According to r2SCAN with a full core hole, an O atom (neighbours In at 2.09 Å (which has 6 O), In at 2.10 Å (5 O), In at 2.29 Å (6 O), In at 2.29 Å (5 O)) in a-In–Ga–Zn–O with cation ratio In:Ga:Zn = 3:1:1 (defect-free, melt-quenched sample 8, broadened by 1 eV, energy scale aligned to the experimental peak of ZnO) (remark: not checked against measurements; a learned potential made the glass) has an O K-edge absorption intensity at the top of peak 1 of 3 (as a cross section) of 1.15 Mb, an O K-edge absorption cross section at the 2nd of 3 peaks of 0.79 Mb and an O K-edge NEXAFS cross section at the 3rd of 3 maxima of 0.38 Mb.
According to DD-PBE0 on HSE06 geometries, the Mg_Si–P_Si complex in beta-Si3N4 (No. 176) (charge 0, spin 1/2, about C1 symmetry, nucleus: N with 3 Si at 1.73 to 1.75 Å, 2.75 Å from the atom with the most spin) has an a_iso(¹⁴N) of 2.80 MHz, an axial part b of the ¹⁴N hyperfine interaction (A∥ = a_iso + 2b) of 1.71 MHz, a ¹⁴N nuclear quadrupole coupling constant of -2.32 MHz and a net spin within the atom's Voronoi cell of 0.026 electrons.